Computed values

| Crystal | Symmetry | Case | Method | Remark | Result |
|---|---|---|---|---|---|
| tetragonal MoGe2 | - | lead-for-germanium substitution (Pb_{Ge}), substituted fraction x = 1/18 | DFT (LDA) | doubtful: it includes the strain energy of another functional's geometry | substitution energy 2.1 eV |
| MoSn3S4Te4 | Cm | selenium-for-tellurium substitution (Se_{Te}) (4-fold site), substituted fraction x = 1/8 | MACE-MPA-0 (machine-learned potential) | - | substitution energy -0.3 eV |
| Cd2HgSe2Te | Cm | (010) surface, 6.6 Å film | HISS | - | E_vac − E_VBM 6.1 eV |
| Pd-Zn-Al compound Pd3Zn2Al2 | R-3m | (10-11) surface plane, thickness t = 10.8 Å | DFT-PBEsol | - | workfunction 4.1 eV |
| hafnium zinc nitride (Hf2ZnN) | R-3m | - | MACE-MPA-0 (machine-learned potential) | - | bulk modulus B 161 GPa |
| LaNiBi | F-43m | - | DFT-PBEsol | - | effective mass of electrons 0.46 mₑ |
| Sr2Au4Ga3Al | P-4m2 | neutral Ga interstitial, 30-atom cell | DFT-r2SCAN | - | DOS within ~0.4 eV of E_F 0.379 states/eV per atom |
| Y2Ge3N4O3 | P-421m | (100) surface plane, thickness t = 3.9 Å | HSEsol | - | calculated lowest direct band-gap energy E_dir 2.964 eV |
| TiRh8 | I4/mmm | - | DFT-r2SCAN | - | average volume per atom 14 A^3/atom |
| L12 AuCu3 | Pm-3m | beryllium-for-copper substitution (Be_{Cu}), substituted fraction x = 1/24 | DFT-PBEsol | - | substitution energy 0.0 eV |
| Ga4Al2PAs5 | R3 | Bi substituting for As (site 2 of 3), 1 in 20 | evGW0@r2SCAN | - | calculated widest band gap in the vicinity of the Fermi level 1.658 eV; calculated HOMO-LUMO energy gap ΔE_HL 1.658 eV |
| Mg2Zn2Se3Te | Cm | - | MACE-MPA-0 (machine-learned potential) | - | average volume per atom 27 A^3/atom |
| Co3Al4 | R3m | (11-20) surface, 5.4 Å film | HISS | doubtful | workfunction 4.2 eV |
| Ba8AuAg3 | R-3m | neutral Ba vacancy (next to 3 Ag), 24-atom cell, from the pure elements | DFT-PBEsol | - | energy of formation 1.2 eV |
| aluminum vanadium niobium oxide (AlVNb2O8) | Cm | - | MVS | doubtful: the gap is so narrow that the bands may be inverted | hole eff. mass (directional harmonic avg.) 5.088 mₑ |
| WMoS2Te2 | R3m | nitrogen-for-sulfur substitution (N_{S}) (next to 3 Mo), substituted fraction x = 1/8 | DFT-PBEsol | doubtful: the moment doesn't fit the electron count, so bands are partly filled on this k-mesh | M_tot per cell 0.557 Bohr magnetons; largest on-site spin moment 0.126 Bohr magnetons |
| La-Ni-Cu compound La3NiCu3 | P-1 | iron-for-copper substitution (Fe_{Cu}) (next to 2 Cu), substituted fraction x = 1/12 | HSEsol | - | DOS within ~0.4 eV of E_F 0.551 states/eV per atom |
| Hf-Zr-Pt-Ag compound HfZrPt12Ag2 | I4/mmm | - | DFT-r2SCAN | - | DOS within ~0.4 eV of E_F 0.756 states/eV per atom |
| Mo3Al8 | C2/m | Sn substituting for Al (site 2 of 4), 1 in 24 | SG4 | - | DOS within ~0.4 eV of E_F 0.231 states/eV per atom |
| TiMo3C2N2 | P-6m2 | neutral Mo vacancy (next to 3 C and 3 N), 32-atom cell, from the pure elements | DFT-PBEsol | - | energy of formation 3.2 eV |
| In2Ag2Au2BiSb | Amm2 | - | DFT-r2SCAN | - | crystal density 10.76 g/cm³; mean nearest-neighbour (NN) spacing 2.841 Å; unit-cell edge length a 17.30 Å; lattice constant b 3.970 Å; c-axis lattice parameter 10.52 Å; avg. distance from Au to its 9 NNs 2.974 Å |
| La2Pd2Au3 | C2/m | (001) surface, 6.7 Å film | PET-OMAD-S (machine-learned potential) | - | specific surface energy 1.1 J m⁻² |
| yttrium scandium indium nitride (Y2ScInN4) | Pmm2 | phosphorus-for-nitrogen substitution (P_{N}) (next to 3 In, 2 Sc and 1 Y), substituted fraction x = 1/16 | DFT-PBEsol | - | substitution energy 1.7 eV |
| YScRhNi | F-43m | Ti substituting for Sc, 1 in 8 | r2SCAN+SOC | - | DOS within ~0.4 eV of E_F 0.629 states/eV per atom |